DFT results

a-HfO2 (6.7 OH/nm²), reaction O-[C3H9Si]* + LaCp3 → O-La(C5H5)2* + [C3H9Si]C5H5 (LaCp3 = tris(cyclopentadienyl)lanthanum) at a full inhibitor layer of (dimethylamino)trimethylsilane (bound by SiMe3(NMe2) + H* → SiC3H9* + C2H7N; 2.5 per nm²), surface cell area 1.19 nm²
functional: optB88-vdW//r²SCAN+rVV10
remark: not checked against measurements; one patch of a glass that a learned potential made
energy of the transition state with respect to the separated reactants: 1.66 eV
energy barrier with respect to the adsorbed state: 3.03 eV
final-state energy with products adsorbed, relative to reactants at infinite separation: 0.09 eV
reaction energy to the fully separated products, referenced to the separated reactants: 0.30 eV

bare W(110), reaction Hf(NMe2)4 → Hf(NMe2)3* + NMe2* (Hf(NMe2)4 = tetrakis(dimethylamido)hafnium) at a full inhibitor layer of dichlorodimethylsilane (bound by SiMe2Cl2 → SiC2H6* + 2 Cl*; 2.0 per nm²), 1.48 nm² cell
functional: rev-vdW-DF2//r²SCAN+rVV10
remark: not checked against measurements; the inhibitors move aside, over an unknown barrier
energy of the transition state with respect to the separated reactants: 0.23 eV
energy barrier with respect to the adsorbed state: 0.87 eV
transition-state destabilization by the inhibitor (positive if raised), inhibited minus uninhibited surface at their respective best sites: 3.23 eV
final-state energy with products adsorbed, relative to reactants at infinite separation: -0.75 eV

clean (100) surface of TiN, reaction [CH3O]* + Mo(cht)(CO)3 → [CH3O]Mo(cht)(CO)2* + CO (Mo(cht)(CO)3 = tricarbonyl(cycloheptatriene)molybdenum) at a full inhibitor layer of trimethoxy(propyl)silane (bound by Si(nPr)(OMe)3 → SiC5H13O2* + CH3O*; 1.7 per nm²), surface cell area 1.78 nm²
functional: rev-vdW-DF2//r²SCAN+rVV10
remark: not checked against measurements; a spectator ligand has slipped on or left its metal; an unconfirmed saddle
energy of the transition state with respect to the separated reactants: 1.28 eV
energy barrier with respect to the adsorbed state: 1.89 eV